Simulation summary

At the r²SCAN level, an O atom (bonded to 3 Ga; to 3 Ga and 1 Zn without the defect; 2.98 Å from the defect) at interstitial H (charge -1; as H on metal; nearest metals Zn at 1.7 Å, In at 1.9 Å, Ga at 3.1 Å, Ga at 3.4 Å and Zn at 3.4 Å) in InGaZnO4 (amorphous, low density, 5.53 g/cm³) (remark: such values missed their lab check; a learned potential made the glass; usually not the lowest form at this charge) shows a quadrupole coupling C_Q of ¹⁷O of 4.72 MHz and a field-gradient asymmetry η of 0.11.